compound	symmetry	system	method	remark	electron affinity [eV]	measured
(10$\bar{1}$0) 6H-ZnS surface	-	10.9 Å thick layer	GGA-PBEsol	-	4.2	ZnS (zincblende, F-43m): electron affinity = 3.9 eV
(001) TiO$_{2}$-II surface	-	4.9 Å thick layer	LDA	-	4.8	TiO2 (phase not stated): electron affinity = 4.2 eV (approximate, solar cell photoanode)
3C-SiC	F-43m	(110) surface, 13.9 Å film, hydrogen-capped	revPBE	-	3.3	-
wurtzite AlP	P63mc	(10-10) surface, 10.0 Å film	HSE06	-	3.6	-
(001) AgP$_{2}$ surface	P2$_{1}$/c	18.1 Å thick layer	GGA-PBE	-	4.9	-
SbGaSe2Te	-	sheet	HSE06	doubtful	4.2	-
(10$\bar{1}$0) wurtzite AlN surface	-	13.5 Å thick layer	PBEsol+D3(BJ)	-	3.0	AlN (wurtzite, P63mc): electron affinity = 1.9 eV (298 K)
SnGeSb$_{4}$Te$_{8}$	Cm	two-dimensional crystal, thickness 1 layer	PBE+D3(BJ)	doubtful	4.7	-
(010) β-RuP$_{4}$ surface	-	13.2 Å thick layer	r²SCAN	-	5.1	-
(110) zinc blende AlAs surface	-	6.0 Å thick layer	GGA-PBEsol	-	5.1	AlAs (F-43m): electron affinity = 3.5 eV (approximate value)
(11$\bar{2}$0) ordered Sn$_{0.25}$Si$_{0.25}$Ge$_{0.5}$ surface	R3m	6.3 Å slab, dangling bonds saturated with H	GGA-PBE	-	3.5	-
(10$\bar{1}$1) alpha-quartz GeO$_{2}$ surface	-	10.5 Å thick layer	r²SCAN	-	6.6	-
(11$\bar{2}$0) InGaSbAs surface	R3m	6.6 Å thick layer	PBE+D3(BJ)	-	4.5	-
HfO$_{2}$	-	(010)-oriented slab, thickness ≈ 8 Å	r²SCAN	-	1.5	-
(11$\bar{2}$0) Al$_{2}$NP surface	P3m1	7.0 Å thick layer	GGA-PBE	-	3.8	-
Mg2Bi	Amm2	(010) surface, 3.5 Å film	r²SCAN	-	3.8	-
(11$\bar{2}$0) delafossite CuInO$_{2}$ surface	R$\bar{3}$m	5.0 Å thick layer	GGA-PBE	-	4.3	-
(010) fergusonite YNbO$_{4}$ surface	C2/c	5.5 Å thick layer	GGA-PBEsol	-	3.1	-
(11$\bar{2}$0) ordered Mg$_{0.5}$Cd$_{0.5}$Se surface	R3m	8.6 Å thick layer	PBE+D3(BJ)	-	4.0	-
(10$\bar{1}$0) wurtzite ZnSe surface	-	6.9 Å thick layer	LDA	-	3.9	ZnSe (F-43m): electron affinity = 4.09 eV (approximate value)
InSbSe$_{3}$	R3m	two-dimensional crystal, 2L	PBE+D3(BJ)	doubtful	5.3	-
ordered Mg$_{0.5}$Zn$_{0.5}$Br$_{2}$	P2/m	two-dimensional crystal, thickness 1 layer	PBE+D4	-	3.6	-
(010) YCN surface	C2/m	7.4 Å thick layer	r²SCAN	-	2.4	-
(010) TaNbO$_{5}$ surface	P2$_{1}$/m	5.8 Å thick layer	GGA-PBE	-	3.8	-